Computed values

[ωB97X-D3(BJ) (ωB97X-V for some structures)] post-reaction complex of the gas-phase protolysis WH3F3 + H2 → WH4F2 + HF, singlet: entropy difference ΔS vs. free reactants (298 K, 1 bar) = -117.7 J/(mol K)
[ωB97X-D3(BJ)] pre-reactive complex for gas-phase ligand exchange between Ta(CH3)3Cl2 and SiH3N(CH3)2 to give Ta(N(CH3)2)(CH3)3Cl and SiH3Cl, singlet: entropy difference ΔS vs. free reactants (298 K, 1 bar) = -210.4 J/(mol K), Hirshfeld partial charge summed over the first reactant's atoms = -0.13 e
[ωB97X-D3(BJ)] entrance-channel complex of the gas-phase VCl4 + N2H4 → V(NH2NH)Cl3 + HCl protolysis, doublet: entropy difference ΔS vs. free reactants (298 K, 1 bar) = -150.2 J/(mol K), Hirshfeld partial charge summed over the first reactant's atoms = -0.25 e, fragment spin population of reactant 1 = 1.00
[ωB97X-D3(BJ)] product complex of the gas-phase protolysis MnCp2 + CH3C(O)OH → Mn(CH3C(O)O)Cp + CpH, sextet (remark: a ground state's spin is unsure): entropy difference ΔS vs. free reactants (298 K, 1 bar) = -154.2 J/(mol K)
[ωB97X-D3(BJ)] reactant complex of the gas-phase abstraction Ir(Me-amd)(CO)2 + OH → Ir(CH3NC(CH2)NCH3)(CO)2 + H2O, doublet; Me-amd: N,N'-dimethylacetamidinate: entropy difference ΔS vs. free reactants (298 K, 1 bar) = -151.0 J/(mol K), r_Ir–O (extra reactant–reactant bond) = 2.12 angstrom, order of the additional iridium-oxygen bond between the two reacting species from Mayer analysis = 0.72, Hirshfeld partial charge summed over the first reactant's atoms = 0.29 e, fragment spin population of reactant 1 = 0.77
[ωB97X-D3(BJ)] InF3···GeH3 pre-reaction complex for gas-phase abstraction leading to InF2 + GeH3F, doublet: entropy difference ΔS vs. free reactants (298 K, 1 bar) = -113.5 J/(mol K), r_In–Ge (extra reactant–reactant bond) = 2.83 angstrom, order of the additional indium-germanium bond between the two reacting species from Mayer analysis = 0.40, Hirshfeld partial charge summed over the first reactant's atoms = -0.30 e, fragment spin population of reactant 1 = 0.35
[ωB97X-D3(BJ)] intermediate of the gas-phase ligand exchange YCp3 + Al(CH3)3 → Y(CH3)Cp2 + Al(CH3)2Cp, singlet, with both the old and the new bonds: entropy difference ΔS vs. free reactants (298 K, 1 bar) = -189.7 J/(mol K), Hirshfeld partial charge summed over the first reactant's atoms = 0.13 e
[ωB97X-D3(BJ) (ωB97X-V for some structures)] product complex for the gas-phase ligand-exchange reaction RuHF4 + SiH4 → RuH2F3 + SiH3F, quartet: entropy difference ΔS vs. free reactants (298 K, 1 bar) = -125.6 J/(mol K)